Calculated properties

Crystal  Space group  Case  Theory  Remark  Surface formation energy [J/m^2]
CdZn₂SSe₂(112̄0) slab  P3m1, #156  10.1-Å-thick slab  GGA-PBEsol  -  0.41
orthorhombic GdScO₃(100) slab  -  11.5-Å-thick slab  r²SCAN  doubtful: it includes the strain energy of another functional's geometry  1.37